{"formula": "trigonal Zn6S3SeTe2", "sg": "P3m1", "xc": "Stillinger-Weber (force field)", "volume [Å³ per atom]": 23.3}
{"formula": "TiTaSi2", "sg": "Pmm2", "xc": "PET-OMat-S (machine-learned potential)", "volume [Å³ per atom]": 15.4}
{"formula": "trigonal Ag2LiCl2Br", "sg": "P3m1", "case": "+3% biaxial (0001) strain at constant perpendicular cell length", "xc": "GLLB-SC", "mean electron mass [electron masses]": 0.34}
{"formula": "trigonal ordered Mg0.75Zn0.25O", "sg": "P3m1", "xc": "MACE-MPA-0 (machine-learned potential)", "volume [Å³ per atom]": 12.2}